DFT results

Cu at the Σ5 (310)[001] symmetric tilt grain boundary in bcc Mo, substituted for Mo, areal solute concentration 3.19 atoms/nm² / DFT (r2SCAN) (remark: the solute changed the boundary's structure) / minimum Cu-Mo distance: 2.50 Å / Bader partial charge on the Cu solute: -0.57 e / change in grain boundary normal expansion with respect to the clean boundary: -0.13 Å